Calculated properties

Compound	Space group	Method	Calculated Eg [eV]
orthorhombic GaAl3P2As2	Amm2, orthorhombic	DFT-PBEsol	1.10